Computed values

When monoclinic MnTiTe$_4$ (P2/m, monoclinic) is calculated with r2SCAN+rVV10, the average Bader volume per Mn atom is 12.3 Å^3, the average Bader volume per Ti atom is 10.8 Å^3 and the average Bader volume per Te atom is 35.7 Å^3.

We ran r2SCAN on orthorhombic La$_5$Ni$_2$In$_4$ (Pbam, orthorhombic) and found that its average Bader volume per La atom is 24.7 Å^3, its average Bader volume per Ni atom is 21.3 Å^3 and its average Bader volume per In atom is 32.1 Å^3.

When monoclinic Zn$_2$BeCl$_6$ (C2/c, monoclinic) is calculated with r2SCAN+rVV10, the average Bader volume per Zn atom is 12.2 Å^3, the average Bader volume per Be atom is 1.8 Å^3 and the average Bader volume per Cl atom is 31.3 Å^3.

We ran r2SCAN on monoclinic Rb$_3$PO$_4$·7H$_2$O (P2$_1$, monoclinic) and found that its average Bader volume per Rb atom is 25.9 Å^3, its average Bader volume per H atom is 1.8 Å^3, its average Bader volume per P atom is 2.9 Å^3 and its average Bader volume per O atom is 18.3 Å^3.

When monoclinic Ga$_2$ZrCl$_6$ (P2$_1$/c, monoclinic) is calculated with r2SCAN+rVV10, the average Bader volume per Ga atom is 22.8 Å^3, the average Bader volume per Zr atom is 11.6 Å^3 and the average Bader volume per Cl atom is 30.2 Å^3.

We ran r2SCAN on orthorhombic BaMgGe$_2$ (Pnma, orthorhombic) and found that its average Bader volume per Ba atom is 28.2 Å^3, its average Bader volume per Mg atom is 8.0 Å^3 and its average Bader volume per Ge atom is 33.7 Å^3.

When hexagonal MgAg$_6$Al (P$\bar{6}$m2, hexagonal) is calculated with r2SCAN, the average Bader volume per Mg atom is 6.1 Å^3, the average Bader volume per Ag atom is 19.6 Å^3 and the average Bader volume per Al atom is 12.1 Å^3.

We ran r2SCAN+U on NaCo2(SeO4)2(OH)·H2O (Cm) and found that its average Bader volume per Na atom is 9.0 Å^3, its average Bader volume per Co atom is 9.3 Å^3, its average Bader volume per H atom is 1.4 Å^3, its average Bader volume per Se atom is 8.1 Å^3 and its average Bader volume per O atom is 14.6 Å^3.

We ran r2SCAN on CaPdZnGa2 (I-4m2) and found that its average Bader volume per Ca atom is 14.3 Å^3, its average Bader volume per Pd atom is 22.8 Å^3, its average Bader volume per Zn atom is 17.2 Å^3 and its average Bader volume per Ga atom is 19.9 Å^3.

When monoclinic C$_{14}$H$_6$Br$_2$S$_4$ (P2$_1$/c, monoclinic) is calculated with r2SCAN+rVV10, the average Bader volume per C atom is 10.6 Å^3, the average Bader volume per H atom is 6.6 Å^3, the average Bader volume per S atom is 23.4 Å^3 and the average Bader volume per Br atom is 33.0 Å^3.

When CaLa3Rh4O12 (Pm) is calculated with r2SCAN, the average Bader volume per Ca atom is 11.5 Å^3, the average Bader volume per La atom is 16.9 Å^3, the average Bader volume per Rh atom is 11.5 Å^3 and the average Bader volume per O atom is 11.4 Å^3.

When ZrFe10Si2 (Immm) is calculated with r2SCAN, the average Bader volume per Zr atom is 13.8 Å^3, the average Bader volume per Fe atom is 12.0 Å^3 and the average Bader volume per Si atom is 14.4 Å^3.

When orthorhombic Mn$_5$As (Cmmm, orthorhombic) is calculated with r2SCAN, the average Bader volume per Mn atom is 13.3 Å^3 and the average Bader volume per As atom is 20.0 Å^3.

When hexagonal Nb$_6$MnAl$_2$ (P$\bar{6}$2m, hexagonal) is calculated with r2SCAN, the average Bader volume per Nb atom is 17.5 Å^3, the average Bader volume per Mn atom is 15.8 Å^3 and the average Bader volume per Al atom is 16.1 Å^3.

When Hf2Ti3P2 (C2/m) is calculated with r2SCAN, the average Bader volume per Hf atom is 17.2 Å^3, the average Bader volume per Ti atom is 13.0 Å^3 and the average Bader volume per P atom is 21.1 Å^3.

We ran r2SCAN on Dy3InN (Pm-3m) and found that its average Bader volume per Dy atom is 18.5 Å^3, its average Bader volume per In atom is 40.0 Å^3 and its average Bader volume per N atom is 14.5 Å^3.